First-principles data

Crystal  Space group  System  Theory  Remark  Result
LaB2C2  P4/mbm  r2SCAN structure  LAK  -  product of bulk resistivity and electron mean free path for current along a, with constant mean free path 14.7 ×10⁻¹⁶ Ω m²; c-axis ρ₀λ figure of merit in the constant-mean-free-path approximation 28.4 ×10⁻¹⁶ Ω m²; constant-mean-free-path ρλ (harmonic mean over the three principal axes) 17.5 ×10⁻¹⁶ Ω m²
half-Heusler BiNiMg  -  -  hybrid DFT (HSE06)  not checked against measurements  ρ₀λ product (constant mean free path approximation) 11.2 ×10⁻¹⁶ Ω m²
Ni12P5  I4/m  r2SCAN structure  LAK  -  product of bulk resistivity and electron mean free path for current along a, with constant mean free path 18.7 ×10⁻¹⁶ Ω m²; c-axis ρ₀λ figure of merit in the constant-mean-free-path approximation 11.3 ×10⁻¹⁶ Ω m²; constant-mean-free-path ρλ (harmonic mean over the three principal axes) 15.4 ×10⁻¹⁶ Ω m²
D024 HfPd3  P63/mmc  r2SCAN structure  LAK  -  product of bulk resistivity and electron mean free path for current along a, with constant mean free path 43.3 ×10⁻¹⁶ Ω m²; c-axis ρ₀λ figure of merit in the constant-mean-free-path approximation 25.7 ×10⁻¹⁶ Ω m²; constant-mean-free-path ρλ (harmonic mean over the three principal axes) 35.3 ×10⁻¹⁶ Ω m²
Lu3Ir3Ga8  Immm  r2SCAN structure, axes a < b < c  LAK  -  product of bulk resistivity and electron mean free path for current along a, with constant mean free path 16.3 ×10⁻¹⁶ Ω m²; ρ₀λ product along b (constant mean free path approximation) 20.0 ×10⁻¹⁶ Ω m²; c-axis ρ₀λ figure of merit in the constant-mean-free-path approximation 33.6 ×10⁻¹⁶ Ω m²; constant-mean-free-path ρλ (harmonic mean over the three principal axes) 21.3 ×10⁻¹⁶ Ω m²
RhP3  Im-3  r2SCAN structure  hybrid DFT (HSE06)  its Fermi surface is small, so slight doping could change this greatly  ρ₀λ product (constant mean free path approximation) 1040 ×10⁻¹⁶ Ω m²
SrNi2Ge  P63/mmc  -  r2SCAN + SOC  not checked against measurements  product of bulk resistivity and electron mean free path for current along a, with constant mean free path 7.59 ×10⁻¹⁶ Ω m²; c-axis ρ₀λ figure of merit in the constant-mean-free-path approximation 93.4 ×10⁻¹⁶ Ω m²; direction-averaged ρ₀λ product (constant mean free path approximation) 10.9 ×10⁻¹⁶ Ω m²
TaNiB  Cmcm  r2SCAN structure, axes c < a < b  LAK  -  product of bulk resistivity and electron mean free path for current along a, with constant mean free path 11.4 ×10⁻¹⁶ Ω m²; ρ₀λ product along b (constant mean free path approximation) 48.2 ×10⁻¹⁶ Ω m²; c-axis ρ₀λ figure of merit in the constant-mean-free-path approximation 14.8 ×10⁻¹⁶ Ω m²; constant-mean-free-path ρλ (harmonic mean over the three principal axes) 17.0 ×10⁻¹⁶ Ω m²
skutterudite Ru4BaSb12  -  DFT-r2SCAN optimised crystal structure  DFT-PBEsol  -  ρ₀λ product (constant mean free path approximation) 54.0 ×10⁻¹⁶ Ω m²
gamma-TiAl  P4/mmm  r2SCAN structure  LAK  -  product of bulk resistivity and electron mean free path for current along a, with constant mean free path 8.62 ×10⁻¹⁶ Ω m²; c-axis ρ₀λ figure of merit in the constant-mean-free-path approximation 10.4 ×10⁻¹⁶ Ω m²; constant-mean-free-path ρλ (harmonic mean over the three principal axes) 9.15 ×10⁻¹⁶ Ω m²
RuHfGe  P-62m, no. 189  DFT-r2SCAN optimised crystal structure  DFT (r2SCAN)  -  product of bulk resistivity and electron mean free path for current along a, with constant mean free path 55.4 ×10⁻¹⁶ Ω m²; c-axis ρ₀λ figure of merit in the constant-mean-free-path approximation 7.14 ×10⁻¹⁶ Ω m²; constant-mean-free-path ρλ (harmonic mean over the three principal axes) 17.0 ×10⁻¹⁶ Ω m²
Ir2P  Fm-3m  -  TASK  not checked against measurements; the lattice has imaginary phonons at 295 K in one or more functionals  ρ₀λ product (constant mean free path approximation) 9.16 ×10⁻¹⁶ Ω m²